Calculated properties

compound; space group; case; functional; remark; defect formation energy [eV]
Fe2Co5Si; Pbam; neutral Si on the Fe site, 32-atom supercell, elemental reference states; PBEsol; -; -1.6
Y6Zn5Sn; Immm; neutral B in an interstitial position, 24-atom supercell, elemental reference states; LDA; doubtful: it includes the strain energy of another functional's geometry; 0.7
W2Mo7Pt3; Pm; neutral Pt on the W site, 24-atom supercell, elemental reference states; r2SCAN; doubtful: it includes the strain energy of another functional's geometry; -0.9
LaYPS; R3m; neutral Y interstitial, 52-atom supercell, elemental reference states; OFR2; doubtful: it includes the strain energy of another functional's geometry; 4.4
In2AsSb; P1; neutral Sb vacancy (site 1 of 2), 32-atom supercell, elemental reference states; HSE06; doubtful: it includes the strain energy of another functional's geometry; 2.7
Li2SnF6; P42/mnm; neutral F vacancy (site 1 of 2), 36-atom supercell, elemental reference states; PBEsol; -; 4.6
SrGa6; P4/mmm; neutral H in an interstitial position, 28-atom supercell, Sr-rich conditions; LDA; doubtful: it includes the strain energy of another functional's geometry; 1.0
Sc3Ge4; Cmcm; neutral Ge interstitial, 42-atom supercell, Ge-rich conditions; LDA; doubtful: it includes the strain energy of another functional's geometry; 0.9
PbFe2HfO6; Amm2; neutral O interstitial, 30-atom supercell, elemental reference states; r2SCAN; "not the ground state; doubtful: it includes the strain energy of another functional's geometry"; 0.4
Cu2In3Ga; P-4m2; neutral In on the Ga site, 24-atom supercell, elemental reference states; r2SCAN+D3(BJ)-ATM; doubtful: it includes the strain energy of another functional's geometry; -0.1
La2Pt4Zn3Al; P-4m2; neutral La on the Pt site (site 2 of 3), 30-atom supercell, elemental reference states; HSE06; doubtful: it includes the strain energy of another functional's geometry; 2.5
BaSr2Ti3O9; P-3m1; neutral O vacancy (site 1 of 2), 30-atom cell, from the pure elements; r2SCAN; -; 5.8